First-principles data

PBEsol run on Pt6 cluster on Mo(110), before reaction with the surface (remark: the same calculation in r2SCAN+rVV10 missed its lab check) finished: energy of the heaped or upright form less the flat-lying form = 2.37 eV